DFT results

We ran GGA-PBEsol on the (010) face of Pb6Se5 (C2/m) (19.0 Å film) and found that its surface energy is 0.4 J m-2.
We ran HSE on a vanadium atom occupying a copper lattice site in T′-La2CuO4 (I4/mmm) (1 in 5) and found that its average DOS within approximately ±0.4 eV of the Fermi level is 0.040 states/eV per atom, its spin polarization P close to the Fermi level is -0.57 %, its net spin magnetisation per cell is 1 Bohr magnetons and its maximum site-projected spin moment is 0.740 Bohr magnetons.
We ran r²SCAN on Zr substituting for Hf in Hf4Ir3Cu (I4/mmm) (25% Zr) and found that its average DOS within approximately ±0.4 eV of the Fermi level is 0.563 states/eV per atom.
We ran HSE on Li4BaBi2 (R-3m) (remark: doubtful: it includes the strain energy of another functional's geometry) and found that its ΔHf is -0.8 eV/atom.
When AlGaSiO5 (Cmc2_1) is calculated with r2SCAN+D4, the average ε∞ is 3.206 and the long-wavelength index of refraction (isotropic average) is 1.790.
We ran GGA-PBEsol on the (11-20) face of SrCoGe2 (R-3m) (8.0 Å film) and found that its average nearest-neighbor distance ⟨dNN⟩ is 2.549 angstrom, its height difference between the highest and lowest nuclei in the film is 6.386 angstrom and its separation of the closest pair of atoms is 2.323 angstrom.
When a rhodium atom occupying a gallium lattice site (Rh_{Ga}) in β-CoGa (1 in 16) is calculated with GGA-PBEsol, the average DOS within approximately ±0.4 eV of the Fermi level is 0.741 states/eV per atom.
When La substituting for Pu in PuBi (Fm-3m) (1 in 16) is calculated with PET-OMat-S (machine-learned potential), the ΔE_sub is -1.2 eV.
When a gallium atom occupying a platinum lattice site (Ga_{Pt}) in Mn2PtNi5 (Pbam) (1 in 4) is calculated with SevenNet-0 (machine-learned potential), the ΔE_sub is -0.3 eV.
When neutral interstitial palladium (Pd_{i}) in SrPd2SiAs (I4mm) (25-atom cell, from the pure elements) is calculated with r2SCAN+D3(BJ), the energy of formation is 1.8 eV.
When a neutral Ti-on-Cu antisite in TiRhCuSn (F-43m) (32-atom cell) is calculated with vdW-DF-C09 (remark: doubtful: the moment doesn't fit the electron count, so bands are partly filled on this k-mesh), the net spin magnetisation per cell is 2.547 Bohr magnetons and the maximum site-projected spin moment is 0.969 Bohr magnetons.
When a bismuth atom occupying a tellurium lattice site (Bi_{Te}) (next to 4 Hg) in CdHg4Se2Te3 (F222) (1 in 9) is calculated with TM (remark: doubtful: it includes the strain energy of another functional's geometry), the ΔE_sub is 1.3 eV.
When SrCu3 (R-3m) is calculated with r²SCAN, the average DOS within approximately ±0.2 eV of the Fermi level is 0.363 states/eV per atom and the mean Fermi velocity ⟨vF⟩ is 6.902 10⁵ m/s.
When a freestanding sheet of Bi3InSb2Te9 is calculated with r²SCAN (remark: doubtful), the E_vac − E_CBM is 4.5 eV.
When the neutral carbon interstitial (C_{i}) in AlB2-type MoB2 (24-atom cell) is calculated with r²SCAN, the maximum host-atom displacement is 0.426 angstrom.
When a mercury atom occupying an indium lattice site (Hg_{In}) in InS (Pnnm) (1 in 16) is calculated with HSE (remark: doubtful: it includes the strain energy of another functional's geometry), the ΔE_sub is 2.2 eV.